At the r²SCAN level, CsICl6 (space group R-3) ((0001) plane strained biaxially by -4.5%, remaining dimensions unchanged) shows a hole mass (harmonic mean over directions) of 3.026 m_e, a median energy of the optical transitions of 4.935 eV, an energy relative to the unstrained cell of 14.77 meV/atom and a mean in-plane stress, positive in tension of -1.783 GPa. According to GGA-PBEsol, Ti2Pd2GaSb (space group Ama2) (at 2.5 GPa) has a hole mass (harmonic mean over directions) of 1.028 m_e. According to GGA-PBEsol, K2Ba2SbBi (space group P4mm) (remark: doubtful) has a hole mass (harmonic mean over directions) of 0.912 m_e. At the optB88-vdW level, C7H3F2N (space group P21/m) (remark: doubtful) shows a hole mass (harmonic mean over directions) of 3.537 m_e.